First-principles data

r2SCAN+rVV10 run on CsYCdTe3 [#63] finished: heat capacity per unit mass at constant volume and 298 K = 0.204 J g⁻¹ K⁻¹
r2SCAN meta-GGA run on Ba2YScO5 [#36] finished: n (E ∥ a) = 2.004, refractive index for light polarized along the b axis = 2.005, refractive index for polarisation parallel to the c-axis = 1.954